Simulation summary

ZrNbCN [P3m1] was studied in SevenNet-l3i5 (machine-learned potential) (remark: without LO-TO splitting), where its top zone-centre optical mode equals 805 cm⁻¹. Within r2SCAN+SOC, trititanium aluminide [P6_3/mmc] (remark: doubtful: it includes the strain energy of another functional's geometry) is found to have a heat of formation of -0.3 eV per atom. Measurements on Ti3Al (P63/mmc) find a formation enthalpy of -100.4 kJ/mol (300 K).